Crystal	Space group	Case	Theory	Remark	Result
gallium(III) nitride	-	gallium-site manganese paired with nitrogen-site arsenic, charge -1, spin 5/2, about C3v symmetry, nucleus: Mn with 3 N at 2.05 Å and 1 As at 2.35 Å, part of the defect and with the most spin	DD-PBE0 on HSE06 geometries	not checked against measurements	⁵⁵Mn quadrupole coupling constant C$_{Q}$ 36.7 MHz
α-quartz SiO$_{2}$(0001) with a geminal silanol density of 9.7 nm⁻²	-	surface O atom (bonded to Si, and to Si of the adsorbate; accepting an H bond from O; 0.1 Å above the adsorbate-free surface's top heavy atom) beside the adsorbed product of the step O-H* + SiH3(NiPr2) → O-SiH3* + HNiPr2, coverage 0.70 per nm²	r2SCAN ΔSCF on r2SCAN+rVV10 geometries	its lab check passed, but had no case like this; the product may have lower forms	E$_{B}$(O 1s) (adsorbate-free surface E$_{vac}$ = 0, calibrated to one experimental line) 538.15 eV; ΔBE(O 1s) vs. the substrate peak 0.15 eV; initial-state O 1s chemical shift referenced to the substrate signal 0.10 eV; core-hole screening contribution to the O 1s BE shift relative to the substrate signal 0.05 eV
non-crystalline In–Ga–Zn oxide with [In]:[Ga]:[Zn] = 3:1:1	-	In atom (bonded to 6 O; 2.60 Å from the defect) at interstitial H (charge -1; as a hydroxyl; nearest metals Ga at 2.4 Å, Zn at 2.5 Å, In at 2.6 Å, In at 2.8 Å and In at 2.9 Å)	LAK on r2SCAN geometries	such values missed their lab check, which had only other elements; a learned potential made the glass; it may ionize in a larger cell; metals trap two of the electrons, and in HSE06 such forms are almost never as stable as charge +1; includes a lasting rearrangement of the glass	C_Q(¹¹⁵In) -247 MHz
solid In(C8H18PS2)3 (C8H18PS2 has SMILES CC(C)CP(=S)([S-])CC(C)C)	-	molecular crystal, space group R-3, 2 formula units per primitive cell	rev-vdW-DF2	-	mass density 1.381 g/cm3; lattice constant a 14.400 Å; lattice constant c 29.842 Å; lowest zone-centre optical phonon wavenumber 19 cm^-1
amorphous HfO$_{2}$ sandwiched between TaN(001) electrodes with 4.8 additional O atoms/nm²	-	O atom (bonded to 1 Al at 1.78 Å and 2 Hf at 2.03 to 2.15 Å; bonded to the added Al; 1.7 Å into the amorphous HfO2 from the electrode's outer plane) at Al on Ta's site (in the electrode's outer plane) in a stack	r2SCAN ΔSCF	atoms' shifts narrowly missed their lab check; one small model of the interface; the stack has a lower, rebuilt form; the shift's zero is unsure by a few tenths of an eV	O 1s core-level shift relative to the mean binding energy 3 to 5.5 Å from the metal in defect-free amorphous HfO$_{2}$ 0.03 eV
clean wurtzite ZnO(10$\bar{1}$0)	-	I atom (in H2ISi; bonded to Si, and to Zn of the surface) of reacted SiH2I2 (split into H2ISi (on O and Zn) and I (on Zn)), coverage 0.75 per nm²	r2SCAN+rVV10	other products may be lower	d(I–Si) 2.59 angstrom; I(adsorbate)-Zn(surface) bond distance 2.71 angstrom; Δz above the uppermost heavy atom of the adsorbate-free surface 2.3 angstrom
hydrogenated amorphous silicon carbide (SiC:H) with 42% H (modelled as Si40C44H60)	-	reaction Si-CH3 + HBr → Si-Br + CH4 of one molecule with one Si-CH3 bond, at one 1.89 Å bond picked as typical, with the attacked Si bonded to 4 C, and the leaving C to 3 H and 1 Si at angles of 111°, 111° and 112° to the bond	r2SCAN+rVV10	barely checked against measurements; the glass is a bond-switching model; probably about 0.2 eV too low, to judge by coupled cluster on molecules	transition-state energy relative to the gas-phase molecule and pristine glass 1.55 eV; E$_{TS}$ − E(lowest state of the molecule beside the bond) 0.75 eV
clean Si(111)-2×2 with adatoms	-	reaction PH2C(CH3)3(g) → PHC(CH3)3* + H* (dissociative adsorption; PHC(CH3)3 goes to the Si rest atom and H to the Si adatom) at an adatom and the nearest rest atom (bare Si and bare Si), 1.54 nm² cell	r2SCAN+rVV10	-	TS distance between the P and Si atoms that become bonded 2.31 angstrom; TS distance between the H and Si atoms that become bonded 1.91 angstrom; TS bond length of the P–H bond that is cleaved 1.62 angstrom; lower bound on ν$_{imag}$ at the transition state 330 cm^-1
gaseous SMe	-	name: methanethiyl radical	G0W0@ωB97X-D3(BJ)//ωB97X-D3(BJ)	not checked against measurements	IE of occupied level 7, numbered from the top with degenerate levels merged 15.5 eV; IE of occupied level 8, numbered from the top with degenerate levels merged 19.9 eV; IE of occupied level 9, numbered from the top with degenerate levels merged 20.7 eV; IE of occupied level 10, numbered from the top with degenerate levels merged 24.5 eV; IE of occupied level 11, numbered from the top with degenerate levels merged 24.9 eV
polar o-phase (Pca21) HfO$_{2}$ (101) film with 10 layers of metal ions and vacuum on both sides	-	polar axis c, bare	r2SCAN+rVV10	not checked against measurements; it may have no barrier to the lower form; only metastable; the k-mesh can miss a band edge	EA (bulk band edge, positive polar face) 0.14 eV
amorphous gallium-zinc oxide (5:1 Ga:Zn)	-	O atom (bonded to 2 Ga and 1 Zn; 3.10 Å from the defect) at an O vacancy (charge +2; the missing O was bonded to 2 Ga and 2 Zn; nearest metals Ga at 2.2 Å, Ga at 2.4 Å, Zn at 2.5 Å, Zn at 2.8 Å and Ga at 3.4 Å)	r2SCAN meta-GGA	such values missed their lab check; a learned potential made the glass	¹⁷O QCC (C_Q) 5.17 MHz; EFG asymmetry parameter η 0.57
non-crystalline In–Ga–Zn oxide with [In]:[Ga]:[Zn] = 3:2:1	-	O atom (bonded to 3 Ga at 1.84 to 2.00 Å), defect-free, quenched sample 3	r2SCAN with semicore states	such values missed their lab check; a learned potential made the glass	¹⁷O QCC (C_Q) 5.54 MHz
Ru thermal ALD on the Ru(10$\bar{1}$1) surface with sequential Ru(chd)(CO)$_{3}$, O$_{3}$ and H$_{2}$ pulses	-	doses: 10 Pa for 2 s then 100 Pa for 10 s then 100 Pa for 10 s, with 5 s purges, chd: 1,3-cyclohexadiene	a mean-field microkinetic model on rev-vdW-DF2 (worse than guessing on published processes)	this model missed its lab check; the precursor already loosens a ligand as it lands; the model has no sink for the precursor's carbon, so any that stays limits growth; saturation is unsure, as dense layers rebuild the surface; by-products leave only because the model's crowding weakens their binding; unlimited, CVD-like growth from an endless supply of gas	net growth per cycle of ruthenium at a deposition temperature of 100 °C 5.3 atoms/nm²; net growth per cycle of ruthenium at a deposition temperature of 200 °C 1700 atoms/nm²
bixbyite indium(III) oxide	-	oxygen self-interstitial paired with indium-site gallium, charge +1, spin 1/2, on the In site with 6 O at a mean 2.19 Å, about C1 symmetry, nucleus: O with 3 In at 2.11 to 2.26 Å and 1 Ga at 2.21 Å, 2.61 Å from the atom with the most spin	DD-PBE0 on HSE06 geometries	-	isotropic part of the ¹⁷O hyperfine tensor -1.61 MHz; axial component of the ¹⁷O hyperfine tensor, (A∥ − A$_{iso}$)/2 -4.30 MHz; ¹⁷O nuclear quadrupole coupling e²Qq/h -1.97 MHz; N↑ − N↓ in the atom's Voronoi cell 0.021 electrons
polar o-phase (Pca21) ZrO$_{2}$ (001) film with 6 layers of metal ions and vacuum on both sides	-	polar axis c, 1×2 cell, with 2 × (OH⁻ added on the positive face and H⁺ added on the negative face), doped with 1 Ta for Zr and 1 N for O per 53 Å² cell, dopants in the middle layers	r2SCAN+rVV10	not checked against measurements	minimum separation d$_{min}$ between tantalum and nitrogen atoms 1.97 angstrom; average change in the vectors between bonded atoms far from any dopant 0.02 angstrom
β-gallium(III) oxide	#12	gallium-site manganese, charge -1, spin 5/2, on the Ga site with 6 O at a mean 2.00 Å, about Cs symmetry, nucleus: Mn with 6 O at 2.06 to 2.25 Å, part of the defect and with the most spin	HSE06 hybrid DFT	not checked against measurements	⁵⁵Mn quadrupole coupling constant C$_{Q}$ 25.5 MHz; EFG asymmetry parameter η 0.03
loss of one H atom from adsorbed H$_{2}$O to the Rh(111) surface, leaving OH* and H*, at a PF$_{3}$ precoverage of 3.0 per nm²	-	1.01 nm² cell	rev-vdW-DF2	-	transition-state O–H bond length for the bond being broken 1.53 angstrom; imaginary frequency of the transition state (magnitude, rigid slab) 912 cm^-1; net charge on the adsorbate at the saddle point (Bader partitioning) -0.27 e; zero-point energy contribution to the forward activation barrier -0.22 eV
anatase titania	#141	titanium-site cobalt, charge -1, spin 2, about Cs symmetry, nucleus: Ti with 6 O at 1.87 to 2.00 Å, 3.78 Å from the atom with the most spin	HSE06 hybrid DFT	hardly checked against measurements for such a metal	isotropic hyperfine parameter a for ⁴⁷Ti -0.88 MHz; A$_{dip}$(⁴⁷Ti) (A∥ = A$_{iso}$ + 2A_dip) -0.22 MHz
cubic trinickel aluminide	#221	interstitial nitrogen, under 1 bar each of NH3 and H2, if no compound forms	RPBE on rescaled r2SCAN geometries	not checked against measurements; run without spin, though r2SCAN would give the crystal moments	log₁₀ solubility of N (N/host atomic ratio) at 100 °C -8.9; log₁₀ solubility of N (N/host atomic ratio) at 400 °C -4.7; log₁₀ solubility of N (N/host atomic ratio) at 800 °C -2.6
bare Ni(111)	-	ordered monolayer of the carboxylic acid C7H5F9O2 (R-COOH → RCOO* + ½ H2, R = 1H,1H,2H,2H-perfluorohexyl), 2.75 molecules per nm², 1 per cell	BEEF-vdW on rev-vdW-DF2 geometries	this kind of calculation missed its lab check; such changes were mostly too negative	change in work function after coating (Δφ) -0.35 eV
single Pt adatom at a triangular-microfacet step edge (B step) on the (111) face of Pd	-	-	transition-state theory on r2SCAN+rVV10 with PBEsol's prefactor	this method missed its lab check on barriers; the adatom is metastable, as it's lower once it enters or rearranges the surface; the slab's magnetism may be an artefact; only a scale, as the barrier is under 3 kT	terrace hopping rate per path at 400 °C 9.1e+10 s⁻¹
bare (0001)-oriented α-Al$_{2}$O$_{3}$ substrate	-	reaction SiH3* → SiH2* + H* (further dissociation; following SiH3(NiPr2) → SiH3* + NiPr2*; the grafted Si is bonded to one O of the surface), 1.37 nm² cell	RPBE//r2SCAN+rVV10	not checked against measurements	activation energy E$_{a}$ 0.31 eV; reverse activation energy 0.65 eV
MoOCl$_{3}$ adsorbed on Mo(110) already carrying 7.1 CH$_{3}$ adsorbates per square nanometre	-	1.12 nm² cell	r2SCAN+rVV10//rev-vdW-DF2	the same calculation in rev-vdW-DF2 missed its lab check on clean surfaces; the layer rearranges into a higher form than its reference, and a lower one may exist	adsorption energy E$_{ads}$ (negative = bound) -3.15 eV
4H-SiC	P63mc	N on C's site next to a vacancy of C, on the hexagonal site of C and the quasi-cubic site of C, net spin 1 μB at charge 0 and 0 μB at charge -1	DD-r2SCAN	such values missed their lab check	full width at half maximum of the emission band at 0 K for electron capture at charge 0 0.42 eV; emission FWHM at 0 K for hole capture in charge state -1 0.39 eV
gaseous InMe(iPr)	-	name: isopropyl(methyl)indium	binary-encounter-Bethe (BEB) theory on G0W0 levels//ωB97X-D3(BJ)	not checked against measurements	k$_{iz}$ (Maxwellian, T$_{e}$ = 2 eV) 1.1e-15 m³/s; k$_{iz}$ (Maxwellian, T$_{e}$ = 3 eV) 5.9e-15 m³/s; k$_{iz}$ (Maxwellian, T$_{e}$ = 5 eV) 3e-14 m³/s; k$_{iz}$ (Maxwellian, T$_{e}$ = 10 eV) 1.4e-13 m³/s
planar-constrained hexagonal h-ZnS with 8.33% of the cations replaced by Ca	-	stress-free, one quasi-random Zn44Ca4S48 cell	r2SCAN+rVV10	-	mean atomic charge of Zn from Bader analysis 1.00 e; mean atomic charge of Ca from Bader analysis 1.49 e; mean atomic charge of S from Bader analysis -1.04 e
the gas-phase oxidative addition RhCl(CO) + PH3 → RhH(PH2)Cl(CO)	-	-	CCSD(T)//ωB97X-D3(BJ)	the same calculation in ωB97M-V missed its lab check on transition metals' reaction enthalpies	298 K reaction enthalpy -160.8 kJ mol⁻¹
wurtzite AlN	P63mc	Ce on Al's site, neutral, 1 unpaired electron, 1e20 defects/cm³	PBEsol (partly with r2SCAN force constants) + T-matrix and Boltzmann transport	the same calculation in r2SCAN missed its lab check; leaves out scattering by the defect's spin or reorientation; sensitive to a small gap between the defect's levels	mode-averaged phonon scattering rate at 2 THz due solely to defect-induced mass disorder 3.8 ns⁻¹; mode-averaged phonon scattering rate at 3 THz due solely to defect-induced mass disorder 46 ns⁻¹; mode-averaged phonon scattering rate at 4 THz due solely to defect-induced mass disorder 390 ns⁻¹; mode-averaged phonon scattering rate at 6 THz due solely to defect-induced mass disorder 90 ns⁻¹; mode-averaged phonon scattering rate at 8 THz due solely to defect-induced mass disorder 65 ns⁻¹; mode-averaged phonon scattering rate at 12 THz due solely to defect-induced mass disorder 68 ns⁻¹
reaction HF* → F* + H* on Si-terminated PtSi(011) (axes b < a < c) precovered with 5.7 F per nm²	-	1.58 nm² cell	RPBE//rev-vdW-DF2	the surface itself rearranges; the layer rearranges into a lower form than its reference; an adsorbed state may be short-lived; counts from the reactant's rearranged layer; the top may be too high, as its layer is in a higher form than the reactant's	reverse E$_{a}$ relative to isolated adsorbed products 1.61 eV
non-crystalline In–Ga–Zn oxide with [In]:[Ga]:[Zn] = 1:4:1	-	O atom (bonded to 1 In and 2 Ga; 2.83 Å from the defect) at an O vacancy holding one H (charge -1; as H on metal; the missing O was bonded to 1 In, 1 Ga and 2 Zn; nearest metals Zn at 1.9 Å, Zn at 2.0 Å, Ga at 2.2 Å, In at 2.2 Å and Ga at 3.4 Å)	r2SCAN meta-GGA	such values missed their lab check; a learned potential made the glass; metals trap two of the electrons, and in HSE06 such forms are almost never as stable as charge +1; includes a lasting rearrangement of the glass	¹⁷O QCC (C_Q) 5.52 MHz; EFG asymmetry parameter η 0.36
2H-WSe2	P63/mmc	Cl on Se's site next to O on Se's site, 2H polytype, at the measured lattice, charge +1, C3v symmetry, local vibrational mode: the 2nd highest of 4, 2-fold degenerate	r2SCAN meta-GGA	-	isotopic shift in harmonic frequency when the defect's ¹⁶O is replaced by ¹⁸O -27.6 cm^-1
an antiparallel bilayer of CdI2-type ZnBr2 on GaSe sliding from AbbA BaC to AbbA CbA stacking	-	sites lettered from the bottom, anions in capitals, strained to a common lattice	DFT-LDA	not checked against measurements	lattice constant 3.686 angstrom; electrostatic potential step change (top − bottom, in vacuum) 23.7 mV; 2D ferroelectric polarization (half the magnitude of the out-of-plane dipole change per area on switching) 0.105 pC/m; sliding activation energy out of AbbA BaC stacking 11.81 meV per unit cell; sliding barrier per area (out of AbbA BaC stacking) 1.003 meV/Å²; sliding energy barrier out of the AbbA CbA stacking 11.70 meV per unit cell